Computed values

NiSi [Pmmn], (010) surface, 6.5 Å film by vdW-DF2 => work function 4.76 eV; vs lab value: NiSi (Pnma): work function = 4.82 eV
ordered NiGe0.5Si0.5(010) slab [P21/m, no. 11], 5.1 Å film by optB86b-vdW => work function 4.69 eV
NaMnP(100) slab [P4/nmm, no. 129], 9.3 Å film by PBEsol => work function 3.24 eV
CoNiSi2(010) slab [Pmc21, no. 26], 5.8 Å film by PBEsol => work function 4.39 eV